Hf1 Ni1 O6 Te1 (P$\bar{3}$1c, no. 163); HSE06; electronic part of the relative permittivity (ε$_{el}$) 3.99; refraction index 2.00; Δn 0.189; electronic zero-frequency reflectivity R(0) 0.111; electronic dipole polarizability 12.5 Å³ per formula unit